Al3BAs4 in R3m, neutral Al vacancy (site 3 of 3), 32-atom cell by RPBE (remark: doubtful) → M$_{tot}$ per cell 0.187 μ_B, maximum local spin moment 0.050 μ_B
Mo4 Se1 Te7 in #156, neutral interstitial hydrogen ($\mathrm{H_{i}}$), 36 atoms per supercell by LDA (remark: doubtful) → M$_{tot}$ per cell 0.258 μ_B, maximum local spin moment 0.056 μ_B